First-principles data

* clean AlN(10-10), surface Al atom (bonded to 3 N, and to N of the adsorbate; 0.1 Å above the adsorbate-free surface's top heavy atom; one of 3 alike) beside reacted ZrCp(NMe2)3 (split into C9H17N2Zr (on Al and N) and C2H6N (on Al)), coverage 0.59 × 10¹⁴ cm⁻²: PBEsol ΔSCF on r2SCAN+rVV10 geometries (remark: its lab check passed, but had no case like this; its calibration, in a metal, may not carry over; other products may be lower) BE(Al 2p3/2) relative to E_vac of the surface prior to adsorption (single-line experimental calibration) 77.49 eV